formula; system; theory; lowest Wiberg bond order from Ga to the ligand's carbonyl O; highest Wiberg bond order from Ga to the ligand's carbonyl O; gallium–water Wiberg bond order (WBO)
[Ga(C5H7O2)2(H2O)2]⁺(aq); "octahedral, singlet, ligand bound by 4 carbonyl O; ligand, in any protonation state: acetylacetonate"; ωB97M-V/SMD//B3LYP-D4 with no outer waters; 0.45; 0.47; 0.34